Simulation summary

DFT (PBEsol) predicts that C2 Hf4 In1 Sb1 (P6̄m2) (at 7.5 GPa) (remark: doubtful: the average over energy may be far from the value at the Fermi level itself, and can even change the other way) has a DOS within ~0.2 eV of E_F of 0.317 states/eV per atom.

DFT (PBEsol) gives the Ti-Co-Al compound Ti₃Co₂Al₃ (P6̄2m) a DOS within ~0.2 eV of E_F of 0.516 states/eV per atom, a Voigt–Reuss–Hill shear modulus of 79.60 GPa, a polycrystalline Young's modulus (Hill) of 202.4 GPa, an elastic stiffness coefficient c11 of 261.1 GPa, an elastic stiffness coefficient c12 of 102.0 GPa and an elastic stiffness coefficient c13 of 96.66 GPa.

rVV10 gives the Sc-Co-Ga compound ScCo₂Ga₄ (R3̄m) (in the unit cell of ScIr₂Ga₄) a DOS within ~0.2 eV of E_F of 0.708 states/eV per atom.

r2SCAN meta-GGA predicts that the lithium gold bismuth selenide LiAuBi₂Se₄ (P2/m) has a DOS within ~0.2 eV of E_F of 0.089 states/eV per atom.

r2SCAN meta-GGA gives C1 Pb3 Si1 (Ima2) a DOS within ~0.2 eV of E_F of 0.278 states/eV per atom.

r2SCAN meta-GGA gives Nb3Ru (Cmcm) (+3% biaxial strain in the (001) plane, other dimensions held) a DOS within ~0.2 eV of E_F of 0.587 states/eV per atom, a ΔE vs. the undeformed cell of 39.74 meV/atom and an average in-plane stress (σ_xx + σ_yy)/2 (tensile > 0) of 12.34 GPa.

DFT (PBEsol) predicts that ordered Ta₀.₂₅Nb₀.₇₅As₀.₅P₀.₅ (C2) (ε_biax = +3% in the (001) plane) has a DOS within ~0.2 eV of E_F of 0.173 states/eV per atom, a ΔE vs. the undeformed cell of 36.28 meV/atom and an average in-plane stress (σ_xx + σ_yy)/2 (tensile > 0) of 11.33 GPa.

r2SCAN meta-GGA gives karelianite (vanadium sesquioxide) (+1.12% shear deformation between [0001] and [112̄0]) a DOS within ~0.2 eV of E_F of 0.509 states/eV per atom, a spin polarization near E_F of 100 %, a maximum site-projected spin moment of 1.904 μ_B, a ΔE vs. the undeformed cell of 0.291 meV/atom and a shear stress τ of 0.832 GPa. Experiment gives unstrained V2O3 (R-3c) an ordered moment of 1.2 μB (for V).